compound  space group  case  method  result
Sr2YbSbO6  P21/c  (010) surface, ending in O over O and SrO  r2SCAN  occupied surface-state energy referenced to the valence band top 0.36 eV; mean in-plane tensile surface stress 0.7 N/m
clinopyroxene CaMgGe₂O₆  -  Li_Ca defect, in the growth regime where the defect forms most readily  r2SCAN with HSE06 band edges  formation energy (E_F = E_g/2) 0.55 eV